First-principles data

According to r2SCAN, AlGaSb$_2$(110) with a Ho overlayer has an interface energy of -2.19 J/m².
According to r2SCAN+rVV10 with HSE06 band edges, ErNiSb(110) (F$\bar{4}$3m) with a Ni$_3$Ge(110) (Pm$\bar{3}$m) overlayer (remark: this method failed a lab check: a barrier's change between two metals on one substrate; 4f levels left out) has an electron barrier of 0.28 eV and a hole barrier of 0.12 eV.